{"compound": "I4/mmm Sr4P2O(001) on P42/mnm SnO2(100)", "method": "r2SCAN+rVV10 with HSE06 band edges", "band offset VBM(Sr4P2O) − VBM(SnO2) [eV]": 2.55, "band offset CBM(Sr4P2O) − CBM(SnO2) [eV]": 1.61}
{"compound": "TiNi6Si (titanium nickel silicide)", "space_group": "Fm-3m", "system": "(211) surface plane, without spin polarization", "method": "r2SCAN", "E_surf [J/m^2]": 2.54}
{"compound": "InGaAs (68.75% In)/GaSb interface (substrate: In0.625Al0.375As(001))", "method": "HSE06 with spin–orbit coupling", "band offset CBM(GaSb) − CBM(In0.6875Ga0.3125As) [eV]": 0.981, "band offset VBM(In0.6875Ga0.3125As) − VBM(GaSb) [eV]": -0.757, "theoretical bandgap of In0.6875Ga0.3125As [eV]": 0.464, "theoretical bandgap of GaSb [eV]": 0.688}
{"compound": "Fd-3m Ge(100) covered by P42/mnm TaO2(100), coincidence cell 2", "method": "r2SCAN+rVV10 with HSE06 band edges", "remark": "this method failed a lab check: a barrier's change between two metals on one substrate", "Schottky barrier Φn [eV]": 0.782, "Schottky barrier Φp [eV]": -0.111}